According to DD-r2SCAN + one-dimensional multiphonon theory with HSE06 coupling, the niobium–vacancy complex (Nb_{Hf}–V_{O}) in baddeleyite-type HfO₂ (O site in a shell of 3 Hf, mean radius 2.08 Å, charge states +2 and +1 with net moments of 1 μB and 0 μB respectively) (remark: a lower electronic state was found; other routes probably dominate; depends on where the coupling is taken; such values missed their lab check badly, and real capture can be far faster) has an electron-capture cross section of the +2 charge state at room temperature, direct multiphonon process of 8.3e-19 cm².
According to DD-r2SCAN + one-dimensional multiphonon theory with HSE06 coupling, technetium incorporated on the silicon sublattice in 4H-SiC (quasi-cubic Si site, spin moment 2 μB in charge state +1 and 1 μB in charge state 0) (remark: other routes probably dominate; depends on where the coupling is taken; such values missed their lab check badly, and real capture can be far faster) has an electron-capture cross section of the +1 charge state at room temperature, direct multiphonon process of 1.4e-22 cm².
According to r2SCAN + one-dimensional multiphonon theory with HSE06 coupling, Ge on N's site in wurtzite GaN [P63mc] (net spin 2 μB at charge +1 and 1 μB at charge 0) (remark: from an extrapolated curve; such values missed their lab check badly, and real capture can be far faster) has a direct NMP hole capture cross section, 300 K, charge state 0 of 1.6e-15 cm².
At the HISS + one-dimensional multiphonon theory with HSE06 coupling level, a vacancy of N next to a vacancy of Si in beta-Si3N4 [P63/m] (on the N site with 3 Si neighbours at a mean 1.73 Å, net spin 3 μB at charge +2 and 2 μB at charge +1) (remark: the same atoms are lower as another defect; the spin is unsure; a real capture probably passes through an excited state; such values missed their lab check badly, and real capture can be far faster) shows a direct NMP hole capture cross section, 300 K, charge state +1 of 1.2e-18 cm².